crystal; case; method; remark; ⁶⁹Ga isotropic hyperfine coupling [MHz]; b(⁶⁹Ga) (axial hf term, A∥ = a + 2b) [MHz]
GaN; Mn on the Ga site complexed with a N monovacancy, charge +3, spin 2, about Cs symmetry, nucleus: Ga with 4 N at 1.92 to 1.99 Å, 3.13 Å from the atom with the most spin, mean of 2 alike; PBEsol on HSE06 geometries; the isotropic part lacks core polarization; 9.61; 0.73
monoclinic Ga2O3; C on the O site complexed with Fe on the Ga site, charge +3, spin 2, on the Ga site with 6 O at a mean 2.00 Å and the O site with 3 Ga at a mean 1.87 Å, about Cs symmetry, nucleus: Ga with 3 O at 1.82 to 1.91 Å, 2.64 Å from the atom with the most spin, mean of 2 alike; r2SCAN on HSE06 geometries; "the isotropic part lacks core polarization; in a test radical the isotropic part was over 25% off the all-electron value"; 13.2; 1.82